Computed values

Calculations on Cd4BeTe5 (I-4) with r2SCAN+rVV10 yield an ionisation energy of a hydrogen-like donor of 15.3 meV, an aB* of a hydrogen-like donor of 45.1 Å and a total (electronic + ionic) dielectric constant ε0 for screening of a point charge of 10.4.